## triclinic C4Br4S3 in P-1, no. 2, biaxial ε∥ = -0.75%, (010) plane
HSE06+D3 results
computed energy band gap: 2.69 eV

## Lu2Cr2C3 in C2/m, +1.6% biaxial strain in the (100) plane
r²SCAN results
remark: doubtful: the average over energy may be far from the value at the Fermi level itself, and can even change the other way
density of states within about 0.2 eV of the Fermi energy: 0.589 states/eV per atom

## rhombohedral Ga4Al3As7 in R3, no. 146
PBEsol0 results
computed energy band gap: 2.52 eV

## tetragonal LuPd5Al2 in I4/mmm, no. 139, lattice fixed to that of NpPd5Al2
r²SCAN results
density of states within about 0.2 eV of the Fermi energy: 0.271 states/eV per atom

## tetragonal MgBePb2P4 in I-4, no. 82
PBEsol results
formation energy from the elements: -0.03 eV/atom

## CoNiPd2 in P-6m2
SevenNet-l3i5 (machine-learned potential) results
remark: without LO-TO splitting
top zone-centre optical mode: 247 cm^-1

## trigonal ZrMo3Se6Te2 in P3m1, no. 156
r²SCAN+rVV10 results
calculated density: 6.715 g cm⁻³
mean nearest-neighbour (NN) spacing: 2.613 angstrom
a: 3.507 angstrom
c lattice constant: 25.73 angstrom
mean bond length between the Mo site and its 6 nearest neighbours: 2.626 angstrom

## tetragonal Tl3SeO4F in I4/mcm, no. 140, under uniaxial strain of +2.4% in the [001] direction
r²SCAN results
volume per atom: 18.8 Å3/atom

## tetragonal Na2La2BiCl5 in I4/mmm, no. 139
LDA results
remark: doubtful: the gap is so narrow that the bands may be crossed or inverted
computed Eg^dir: 0.035 eV

## hexagonal Lu6ZnIn2 in P-62m, no. 189
PET-OMat-S (machine-learned potential) results
G_VRH: 19.95 GPa
Young's modulus (Voigt–Reuss–Hill average): 53.40 GPa
c11: 82.60 GPa
c12: 52.65 GPa
c13: 43.91 GPa
c33: 60.44 GPa

## hexagonal HgO in P63mc, no. 186
PBEsol results
remark: doubtful
refractive index n (λ = 193 nm): 1.923
absorption index k at 193 nm: 0.922
measured: HgO (yellow, Pnma): refractive index = 2.37

## α-AgGaO2 in R-3m, no. 166
SevenNet-0 (machine-learned potential) results
formation energy from the elements: -1.26 eV/atom

## triclinic KHSO3 in P-1, no. 2
PBEsol results
conduction-band effective mass: 1.43 m_e

## monoclinic Ta2V2CrRh in Pm, no. 6
HSE06 results
density of states within about 0.4 eV of the Fermi energy: 0.449 states/eV per atom

## orthorhombic MgHgTe2 in Pmn21, no. 31, under uniaxial strain of +0.75% in the [010] direction
PBEsol+D3 results
harmonic average of the effective mass of holes over crystal directions: 0.179 m_e

## TaNbO4 in Pmn21
LDA results
density of states within about 0.4 eV of the Fermi energy: 0.439 states/eV per atom

## monoclinic Hf2O3 in C2/m, no. 12, under uniaxial strain of +0.75% in the [010] direction
HSE06 results
density of states within about 0.2 eV of the Fermi energy: 0.275 states/eV per atom

## trigonal MnTiSb2 in P-3m1, no. 164
PET-OMat-S (machine-learned potential) results
remark: without LO-TO splitting
top zone-centre optical mode: 231 cm^-1

## monoclinic Mo4CoNi3Si4 in Pm, no. 6
MACE-MPA-0 (machine-learned potential) results
volume per atom: 12.4 Å3/atom

## cubic La3Au3Bi4 in I-43d, no. 220
HSE06 results
volume per atom: 27.8 Å3/atom

## orthorhombic ZrB in Pnma, no. 62
HSE06 results
Debye temperature (elastic): 698.9 K

## tetragonal Sb2InSn in P4/mmm, no. 123, biaxial ε∥ = -2%, (001) plane
r²SCAN+D3(BJ) results
remark: doubtful: the k-mesh, or the interpolation on it, may be too coarse
density of states within about 0.2 eV of the Fermi energy: 0.446 states/eV per atom
⟨vF⟩: 9.546 10⁵ m/s

## monoclinic SiGe5O12 in Cm, no. 8, P = 3 GPa
HSE06 results
computed Eg^dir: 5.704 eV

## rhombohedral Cr5Ga2C3 in R-3m, no. 166, P = 12 GPa
r²SCAN results
change in cell volume: -4.852 %

## hexagonal Hf3Zr3VBi2 in P-62m, no. 189
HSE06 results
density of states within about 0.2 eV of the Fermi energy: 0.647 states/eV per atom

## monoclinic TiTa3SSe7 in Pm, no. 6
OFR2 results
remark: doubtful: it includes the strain energy of another functional's geometry
formation energy from the elements: -0.96 eV/atom

## hexagonal SrHgAs in P-6m2, no. 187
r²SCAN results
density of states within about 0.2 eV of the Fermi energy: 0.663 states/eV per atom
⟨vF⟩: 4.786 10⁵ m/s

## cubic AgBC4N4 in P-43m, no. 215, under uniaxial strain of -0.8% in the [001] direction
MACE-MPA-0 (machine-learned potential) results
volume per atom: 18.5 Å3/atom

## monoclinic Hf3PtS4Te4 in P2/m, no. 10, biaxial ε∥ = +2%, (100) plane
r²SCAN+D3(BJ) results
a: 6.557 angstrom
cell parameter along the b axis: 3.822 angstrom
c lattice constant: 13.02 angstrom
calculated density: 6.973 g cm⁻³
mean nearest-neighbour (NN) spacing: 2.632 angstrom
shortest Te–neighbor distance in the first coordination shell: 2.857 angstrom

## rhombohedral Ta4C3P in R-3m, no. 166
PBEsol results
density of states within about 0.2 eV of the Fermi energy: 0.382 states/eV per atom
G_VRH: 137.4 GPa
Young's modulus (Voigt–Reuss–Hill average): 355.6 GPa
c11: 503.2 GPa
c12: 148.3 GPa
c13: 208.8 GPa

## hexagonal HgBeP in P63/mmc, no. 194
optPBE-vdW results
remark: without LO-TO splitting
top zone-centre optical mode: 650 cm^-1

## rhombohedral Pb2CaB6O12 in R-3, no. 148, biaxially strained by -2.25% in the (0001) plane, cell otherwise fixed
r²SCAN+rVV10 results
harmonic average of the effective mass of holes over crystal directions: 1.458 m_e
strain energy Es: 9.495 meV atom⁻¹
mean in-plane stress σ∥ (positive = tensile): -5.682 GPa